Calculated properties

| crystal | system | functional | shortest bond from adsorbate C to surface Ni [Å] | shortest bond from adsorbate C to surface Al [Å] | longest C-C bond length within the adsorbate [Å] | C-H bond length within the adsorbate [Å] |
|---|---|---|---|---|---|---|
| CH<sub>3</sub>CC adsorbed on the Al(CH<sub>3</sub>)-precovered (5.3 nm⁻²), Al/Ni-terminated NiAl(110) surface | 0.94 nm² surface supercell | rev-vdW-DF2 | 1.86 | 2.24 | 1.47 | 1.10 |